Calculated properties

Crystal & Case & Method & Remark & Result & measured \\
\hline
Pd (001) bonded to ZnGa2O4 (001) & - & r²SCAN+rVV10 with HSE06 band edges & - & Schottky barrier Φ_n 1.80 eV & - \\
F as an interstitial at the interface of NiSi2(110) on Si(110) & 1.59×10¹⁴ per cm² & r²SCAN & another sort of site lies lower; a lone dopant may differ; an idealized interface; this method failed its lab check & n-type Schottky barrier Φ_Bn 0.17 eV; p-type SBH 0.61 eV & - \\
LaPb3/diamond (111) metal-semiconductor junction & - & r²SCAN with HSE06 band edges & this method failed its lab check & Schottky barrier Φ_n 3.86 eV; Schottky barrier Φ_p 1.43 eV & - \\
Gd2Ti2O7 (110) covered by ZrTe3 (001) & - & r²SCAN+rVV10 with HSE06 band edges & this method failed a lab check: a barrier's change between two metals on one substrate; 4f levels left out & Schottky barrier Φ_n 1.15 eV; Schottky barrier Φ_p 3.34 eV & - \\
oxygen on an interstitial interface site of a TiN(001) film on Si(001) & areal density 1.35 × 10¹⁴ cm⁻² & r²SCAN & an idealized interface; this method failed its lab check & n-type Schottky barrier Φ_Bn 0.53 eV; p-type SBH 0.25 eV & - \\
MgAu/AlN (10-10) metal-semiconductor junction & - & r²SCAN with HSE06 band edges & this method failed its lab check & Schottky barrier Φ_n 2.36 eV; Schottky barrier Φ_p 3.25 eV & - \\
Fm-3m PtIn2(111) on R3m InSe(0001) & - & r²SCAN+rVV10 with HSE06 band edges & this method failed a lab check: a barrier's change between two metals on one substrate & Schottky barrier Φ_n -0.26 eV; Schottky barrier Φ_p 1.38 eV & - \\
Pt/AlN (10-10) metal-semiconductor junction & - & r²SCAN with HSE06 band edges & this method failed its lab check & Schottky barrier Φ_n 3.62 eV; Schottky barrier Φ_p 1.98 eV & Pt on AlN: Schottky barrier for electrons 0.9 eV (film, 293 K, apparent barrier, ideality factor 5.5, Si-doped n-type, 2 nm GaN cap, forward I-V) \\
Fm-3m Fe3Si(110) on F-43m AlSb(110) & - & r²SCAN+rVV10 with HSE06 band edges & this method failed a lab check: a barrier's change between two metals on one substrate & Schottky barrier Φ_n 0.91 eV; Schottky barrier Φ_p 0.64 eV & - \\
Be0.9La0.1O1.05 on top of GaN & - & r²SCAN with hybrid band edges & a learned potential made the glass; this method failed a lab check: barrier for electrons & conduction band offset (Be0.9La0.1O1.05 relative to GaN) 2.615 eV & - \\
HfN/AlGaN2 (000-1) metal-semiconductor junction & - & r²SCAN with HSE06 band edges & this method failed its lab check & Schottky barrier Φ_n 2.00 eV; Schottky barrier Φ_p 2.18 eV & - \\
1L-SnO in contact with Ti (0001) & - & r²SCAN+rVV10 with HSE06 band edges & the sheet didn't stay whole; this method failed a lab check: a barrier's change between two contacts, against spectra & Schottky barrier Φ_n 1.607 eV; Schottky barrier Φ_p 2.381 eV & - \\
Fm-3m ErAs(100) on R3m MoS2(0001) & - & r²SCAN+rVV10 with HSE06 band edges & this method failed a lab check: a barrier's change between two metals on one substrate; 4f levels left out & Schottky barrier Φ_n 0.30 eV; Schottky barrier Φ_p 1.11 eV & - \\
Pnma Ni2Si(001) on Ia-3 In2O3(110) & - & r²SCAN+rVV10 with HSE06 band edges & this method failed a lab check: a barrier's change between two metals on one substrate & Schottky barrier Φ_n -0.66 eV; Schottky barrier Φ_p 3.26 eV & - \\
ferroelectric orthorhombic ZrO2 (100) covered by Ra (100) & - & r²SCAN+rVV10 with HSE06 band edges & this method failed a lab check: a barrier's change between two metals on one substrate & Schottky barrier Φ_n 0.64 eV; Schottky barrier Φ_p 4.86 eV & - \\
InN (11-20) covered by Na (100) & - & r²SCAN+rVV10 with HSE06 band edges & this method failed a lab check: a barrier's change between two metals on one substrate & Schottky barrier Φ_n -0.50 eV; Schottky barrier Φ_p 1.18 eV & - \\